DFT results

tetragonal O2PbSr [P4/mmm, no. 123] by MACE-MPA-0 (machine-learned potential) => shear modulus (Hill average) 40.13 GPa, Young's modulus (Hill average) 104.0 GPa, elastic constant C11 137.9 GPa, elastic constant C12 55.37 GPa, elastic constant C13 53.65 GPa, elastic constant C33 162.1 GPa
hexagonal diamond Si [P6_3/mmc, no. 194] by r²SCAN => shear modulus (Hill average) 68.43 GPa, Young's modulus (Hill average) 166.3 GPa, energy relative to the diamond structure 13.32 meV/atom, Poisson's ratio (Hill average) 0.215, Vickers hardness (empirical estimate) 10.33 GPa; vs observed: Si (Fd-3m): shear modulus = 66.7 GPa (298 K, Voigt-Reuss-Hill average), Young's modulus = 162 GPa; Si (cubic, Fd-3m): Poisson's ratio = 0.28; Si (diamond, Fd-3m): Knoop hardness = 1150 kgf/mm² (300 K)
orthorhombic NbO6ScSn2 [Amm2, no. 38] by MACE-MPA-0 (machine-learned potential) => shear modulus (Hill average) 29.02 GPa, Young's modulus (Hill average) 78.41 GPa
orthorhombic N5Ta3V2 [Amm2, no. 38] by MACE-MPA-0 (machine-learned potential) => shear modulus (Hill average) 134.7 GPa, Young's modulus (Hill average) 355.3 GPa, Poisson's ratio (Hill average) 0.319, longitudinal speed of sound in a polycrystal 6.575 km/s, transverse speed of sound in a polycrystal 3.390 km/s, elastic Debye temperature 522.4 K
trigonal Al2As2GaSb [P3m1, no. 156], fixed GaAl2P2Sb cell by PET-OMat-S (machine-learned potential) => shear modulus (Hill average) 32.84 GPa, Young's modulus (Hill average) 86.73 GPa, elastic constant C11 129.2 GPa, elastic constant C12 56.46 GPa, elastic constant C13 51.27 GPa, elastic constant C33 148.5 GPa
trigonal Te [P3_121, no. 152] by r²SCAN => shear modulus (Hill average) 11.98 GPa, Young's modulus (Hill average) 29.18 GPa, elastic constant C11 22.08 GPa, elastic constant C12 5.66 GPa, elastic constant C13 17.85 GPa; vs observed: shear modulus = 16 GPa (trigonal), Young's modulus = 41.2 GPa (A8), C11 = 32.7 GPa (single crystal, 295 K, sound velocity), C12 = 9 GPa (single crystal, 293 K, ultrasonic), C13 = 25 GPa (trigonal, adiabatic)
ScAsSe2Te [R3m] by PET-OMat-S+D3(BJ) (machine-learned potential) => shear modulus (Hill average) 29.14 GPa, Young's modulus (Hill average) 72.11 GPa, elastic constant C11 88.27 GPa, elastic constant C12 29.38 GPa, elastic constant C13 28.28 GPa, elastic constant C33 66.74 GPa
trigonal HfN3NbZr [P-3m1, no. 164], ordered P-3m1 structure with 33% unlike-atom pairs by PET-OMat-S (machine-learned potential) => shear modulus (Hill average) 123.8 GPa, Young's modulus (Hill average) 319.8 GPa, highest zone-centre vibration of the computed cell 527.5 cm⁻¹, energy relative to the P3m1 order -3.753 meV/atom, Poisson's ratio (Hill average) 0.291, longitudinal speed of sound in a polycrystal 6.600 km/s
ScIn3O6 [R3] by MACE-MPA-0 (machine-learned potential) => shear modulus (Hill average) 64.79 GPa, Young's modulus (Hill average) 170.8 GPa, elastic constant C11 265.6 GPa, elastic constant C12 134.2 GPa, elastic constant C13 103.5 GPa, elastic constant C33 210.2 GPa
Zr2PtAg [P4/mmm] by EAM (force field) (remark: doubtful: it relaxed to a cell whose proportions differ from the given one's by over 8%) => shear modulus (Hill average) 21.93 GPa, Young's modulus (Hill average) 62.25 GPa, elastic constant C11 142.5 GPa, elastic constant C12 120.7 GPa, elastic constant C13 127.5 GPa, elastic constant C33 127.8 GPa
TiTaAl6 [Cmmm] by EAM (force field) => shear modulus (Hill average) 21.11 GPa, Young's modulus (Hill average) 59.00 GPa, Poisson's ratio (Hill average) 0.397, longitudinal speed of sound in a polycrystal 5.064 km/s, transverse speed of sound in a polycrystal 2.090 km/s, elastic Debye temperature 275.0 K
LiPt6Cd [P4/mmm] by PET-OMAD-S (machine-learned potential) => shear modulus (Hill average) 73.15 GPa, Young's modulus (Hill average) 195.8 GPa, elastic constant C11 265.5 GPa, elastic constant C12 174.6 GPa, elastic constant C13 168.5 GPa, elastic constant C33 260.1 GPa
L12 Pd3Ti by EAM (force field) => shear modulus (Hill average) 33.94 GPa, Young's modulus (Hill average) 94.32 GPa, elastic constant C11 164.7 GPa, elastic constant C12 131.4 GPa, elastic constant C44 54.39 GPa, Poisson's ratio (Hill average) 0.390
cubic Cl6CsHfRb [F-43m, no. 216] by SevenNet-l3i5 (machine-learned potential) => shear modulus (Hill average) 3.84 GPa, Young's modulus (Hill average) 10.17 GPa, elastic constant C11 13.52 GPa, elastic constant C12 7.77 GPa, elastic constant C44 4.65 GPa, Poisson's ratio (Hill average) 0.325
tetragonal Al2GaNi9 [P4/mmm, no. 123] by SevenNet-l3i5 (machine-learned potential) => shear modulus (Hill average) 71.85 GPa, Young's modulus (Hill average) 191.6 GPa, elastic constant C11 246.6 GPa, elastic constant C12 165.4 GPa, elastic constant C13 164.5 GPa, elastic constant C33 245.4 GPa
orthorhombic Ga4PSb3 [Pmm2, no. 25] by r²SCAN => shear modulus (Hill average) 38.76 GPa, Young's modulus (Hill average) 95.62 GPa, Poisson's ratio (Hill average) 0.233, Vickers hardness (empirical estimate) 5.853 GPa, longitudinal speed of sound in a polycrystal 4.588 km/s
HfSi3C4 [P3m1], on the lattice of TiSi3C4 by SevenNet-0 (machine-learned potential) => shear modulus (Hill average) 60.61 GPa, Young's modulus (Hill average) 169.3 GPa, elastic constant C11 411.9 GPa, elastic constant C12 199.9 GPa, elastic constant C13 185.1 GPa, elastic constant C33 502.1 GPa
Pb2F2ClBr [P4mm] by PET-MAD-S 1.6 (machine-learned potential) => shear modulus (Hill average) 18.64 GPa, Young's modulus (Hill average) 49.11 GPa, elastic constant C11 79.94 GPa, elastic constant C12 38.60 GPa, elastic constant C13 34.93 GPa, elastic constant C33 46.06 GPa
tetragonal Co3Nb2Pt3 [P-4m2, no. 115] by MACE-MPA-0 (machine-learned potential) => shear modulus (Hill average) 114.0 GPa, Young's modulus (Hill average) 297.9 GPa, elastic constant C11 365.7 GPa, elastic constant C12 209.8 GPa, elastic constant C13 193.3 GPa, elastic constant C33 388.3 GPa
PbSnTe2 [Pmm2] by GGA-PBEsol => shear modulus (Hill average) 27.79 GPa, Young's modulus (Hill average) 68.64 GPa, Poisson's ratio (Hill average) 0.235, longitudinal speed of sound in a polycrystal 3.277 km/s, transverse speed of sound in a polycrystal 1.929 km/s, elastic Debye temperature 199.9 K; vs observed: Pb0.50Sn0.50Te (alloy, NaCl structure, Fm-3m): Debye temperature = 181.7 K (from elastic constants, from room-temperature elastic constants)
orthorhombic LaNi2Rh2Sm [Imm2, no. 44] by PET-OMat-S (machine-learned potential) => shear modulus (Hill average) 39.29 GPa, Young's modulus (Hill average) 106.0 GPa
orthorhombic F8HfNa3 [Cmcm, no. 63] by SevenNet-l3i5+D3(BJ) (machine-learned potential) => shear modulus (Hill average) 13.51 GPa, Young's modulus (Hill average) 35.16 GPa, Poisson's ratio (Hill average) 0.301, longitudinal speed of sound in a polycrystal 3.620 km/s, transverse speed of sound in a polycrystal 1.931 km/s, elastic Debye temperature 259.0 K
orthorhombic NbSb2Ta [Imm2, no. 44] by SevenNet-l3i5+D3(BJ) (machine-learned potential) (remark: doubtful: it relaxed to a cell whose proportions differ from the given one's by over 8%) => shear modulus (Hill average) 34.77 GPa, Young's modulus (Hill average) 96.30 GPa, Poisson's ratio (Hill average) 0.385, longitudinal speed of sound in a polycrystal 4.200 km/s, transverse speed of sound in a polycrystal 1.818 km/s, elastic Debye temperature 223.7 K
orthorhombic As2BaFeHg [F222, no. 22] by PET-OMat-S (machine-learned potential) => shear modulus (Hill average) 16.66 GPa, Young's modulus (Hill average) 44.71 GPa, highest zone-centre vibration of the computed cell 171.8 cm⁻¹, Poisson's ratio (Hill average) 0.342, longitudinal speed of sound in a polycrystal 3.076 km/s, transverse speed of sound in a polycrystal 1.508 km/s
SnPbGe2 [R3m] by MACE-MPA-0 (machine-learned potential) => shear modulus (Hill average) 14.41 GPa, Young's modulus (Hill average) 38.21 GPa, elastic constant C11 59.06 GPa, elastic constant C12 27.13 GPa, elastic constant C13 23.19 GPa, elastic constant C33 64.11 GPa
trigonal La2O3 [P-3m1, no. 164], fixed Y2O3 cell by PET-OMat-S (machine-learned potential) => shear modulus (Hill average) 62.84 GPa, Young's modulus (Hill average) 173.3 GPa, elastic constant C11 370.4 GPa, elastic constant C12 275.9 GPa, elastic constant C13 198.0 GPa, elastic constant C33 226.8 GPa
orthorhombic Ga3P2Sb [Imm2, no. 44] by GGA-PBE => shear modulus (Hill average) 41.85 GPa, Young's modulus (Hill average) 102.8 GPa, Poisson's ratio (Hill average) 0.228, Vickers hardness (empirical estimate) 6.319 GPa, longitudinal speed of sound in a polycrystal 5.075 km/s
monoclinic GeO4Zr [P2_1/c, no. 14] by rigid-ion Morse (force field) => shear modulus (Hill average) 135.3 GPa, Young's modulus (Hill average) 346.8 GPa, Poisson's ratio (Hill average) 0.281, longitudinal speed of sound in a polycrystal 8.815 km/s, transverse speed of sound in a polycrystal 4.861 km/s, elastic Debye temperature 724.9 K
tetragonal InLaRh2Sb [I4mm, no. 107] by MACE-MPA-0 (machine-learned potential) => shear modulus (Hill average) 21.75 GPa, Young's modulus (Hill average) 59.59 GPa, elastic constant C11 94.01 GPa, elastic constant C12 59.92 GPa, elastic constant C13 69.20 GPa, elastic constant C33 108.0 GPa
V5NbC3N3 [P3m1] by GFN1-xTB (tight binding) => shear modulus (Hill average) 99.85 GPa, Young's modulus (Hill average) 257.0 GPa, elastic constant C11 348.7 GPa, elastic constant C12 149.0 GPa, elastic constant C13 130.9 GPa, elastic constant C33 297.5 GPa
cubic Cl6Cs2Ru [Fm-3m, no. 225] by GGA-PBEsol => shear modulus (Hill average) 6.48 GPa, Young's modulus (Hill average) 16.61 GPa, elastic constant C11 19.20 GPa, elastic constant C12 9.37 GPa, elastic constant C44 7.80 GPa, largest spin moment on one atom 1.376 μB
L12 Ag3Au [Pm-3m, no. 221] by EAM (force field) => shear modulus (Hill average) 34.32 GPa, Young's modulus (Hill average) 93.50 GPa, elastic constant C11 137.3 GPa, elastic constant C12 100.7 GPa, elastic constant C44 52.23 GPa